Simulation summary

When the reaction HCl(g) → HCl(surface, split or whole) on restructured bare (001) surface of monoclinic HfO$_{2}$ following uptake of 2.8 HCl per nm² (1.05 nm² cell) is calculated with RPBE//r2SCAN+rVV10 (remark: not checked against measurements), the average reaction energy from zero to this coverage is -1.24 eV and the avg. reaction energy, initial coverage 0.9 nm⁻², final coverage as stated is -0.88 eV.
We ran r2SCAN ΔSCF on r2SCAN+rVV10 geometries on a Cl atom (in ClP; bonded to P) of reacted PCl3 (split into ClP (on O and Ru) and 2 × Cl (on Ru)) on Ru(0001), with a quarter layer of O in hcp hollows (2×2) (coverage 0.99 per nm²) (remark: not checked against measurements; other products may be lower) and found that its Cl 2p3/2 binding energy shift relative to Cl bonded to P in gas-phase PCl$_{3}$ (work function of the adsorbate-free surface added) is -2.61 eV, its initial-state contribution to the Cl 2p3/2 core-level shift relative to Cl bonded to P in gas-phase PCl$_{3}$, with the work function of the adsorbate-free surface added is -0.18 eV and its Cl 2p3/2 core-level shift minus its initial-state part, both relative to Cl bonded to P in gas-phase PCl$_{3}$ and with the adsorbate-free surface work function added is -2.43 eV.
When an O atom (bonded to 3 In at 2.09 to 2.16 Å) in amorphous InGaZnO4 of low density (5.24 g/cm³) (defect-free, quenched sample 8) is calculated with LAK on r2SCAN geometries (remark: such values missed their lab check; a learned potential made the glass), the ¹⁷O quadrupolar coupling constant C_Q is 4.19 MHz.
When the gas-phase dissociative ionization e⁻ + CuCl(thf) → Cu(thf) + Cl⁺ + 2 e⁻ (thf: tetrahydrofuran) is calculated with B2GP-PLYP-D3(BJ)//ωB97X-D3(BJ) (remark: not checked against measurements), the minimum energy thermochemically required for the reaction at 0 K is 17.77 eV.
We ran ωB97X-D3(BJ) on gaseous BrF5⁻ (doublet, anion of: bromine pentafluoride) and found that its net atomic charge of bromine in the Hirshfeld scheme is 0.57 e, its lowest F Hirshfeld atomic charge is -0.34 e, its highest Hirshfeld charge on any F atom is -0.31 e, its Hirshfeld spin population ρ$_{spin}$(Br) is 0.36, its lowest Hirshfeld spin population among the fluorine atoms is 0.04 and its maximum Hirshfeld N$_{α}$ − N$_{β}$ on one F atom is 0.49.
We ran r2SCAN ΔSCF on r2SCAN+rVV10 geometries on an N atom (in C2H7NSi; bonded to 2 C and Si) of the adsorbed product of the step N-H* + N-SiH(NMe2)2* → (N)2SiH(NMe2)* + HNMe2 (earlier: SiH(NMe2)3 binds at N-H and loses NMe2 as HNMe2) on β-Si$_{3}$N$_{4}$ (0001) with surface densities of 6.0 nm⁻² for NH$_{2}$ and 6.0 nm⁻² for NH (coverage 0.67 per nm²) (remark: not checked against measurements; the product may have lower forms) and found that its shift in nitrogen 1s binding energy from that of nitrogen bonded to 2 C and Si in tris(dimethylamino)silane vapour is -1.35 eV, its N 1s BE shift (initial-state only, vs. N bound to 2 C and Si in (Me2N)3SiH gas) is -0.39 eV and its final-state (screening) part of the N 1s shift (relative to N bonded to 2 C and Si in gaseous SiH(NMe2)3) is -0.96 eV.
When the reaction AsCl$_{2}$(g) → AsCl(g) + Cl(g) is calculated with r2SCAN-D4//ωB97X-D3(BJ) (remark: not checked against measurements), the BDE at 0 K is 3.24 eV.
When ClOF⁻ formation by electron attachment to gas-phase ClO$_{2}$F with loss of a neutral oxygen atom is calculated with B2GP-PLYP-D3(BJ)//ωB97X-D3(BJ) (remark: not checked against measurements), the minimum energy thermochemically required for the reaction at 0 K is -0.04 eV.
When randomly distributed substitutional Ni on Al sites in trigonal Al$_{3}$Ni$_{2}$ [P$\bar{3}$m1] (3.0 per 100 lattice sites, or 5% of the Al sites) is calculated with DFT-PBEsol, the atomic RMSD from ideal lattice sites is 0.07 Å and the largest principal strain against the perfect crystal at equal volume (in any cell, uncertain by up to 2 points) is 0.2 %.
We ran HSE06 on r2SCAN geometries (VASP) on Al_C at the (4,4) quadruple Shockley stacking fault (4SSF) on (0001) in hexagonal CSi [P6$_{3}$mc] (4H polytype, Zhdanov numbers counted towards the Si face, charge -1) (remark: not checked against measurements; uncertain by about 0.01 eV from the potential step across the fault) and found that its energy change on moving the guest from a bulk cubic site on its lower-energy side of the polar fault to the site nearest the fault plane (negative if bound) is 0.107 eV and its energy change on moving the guest from a bulk cubic site on its lower-energy side of the polar fault to the lowest-energy site near the fault (negative if bound) is 0.079 eV.
When the Mg + Tl system (two neutral atoms in free space) (lowest electronic state found, spin-unrestricted) is calculated with scalar-relativistic r2SCAN, the N$_{α}$ − N$_{β}$ at R = 2 Å is 1, the N$_{α}$ − N$_{β}$ at R = 2.2 Å is 1, the N$_{α}$ − N$_{β}$ at R = 2.4 Å is 1, the N$_{α}$ − N$_{β}$ at R = 2.6 Å is 1 and the N$_{α}$ − N$_{β}$ at R = 2.8 Å is 1.
We ran harmonic transition-state theory on RPBE//rev-vdW-DF2 on TiCl$_{4}$* + AlI$_{2}$* -> AlClI$_{2}$* + TiCl$_{3}$* on γ-TiAl(110) with Al termination (remark: may include the slab's own magnetism; further bonds break past the saddle) and found that its log10 of the reverse rate coefficient in s⁻¹ per surface site at 300 °C, for unit coverages of the reacting species is 10.1.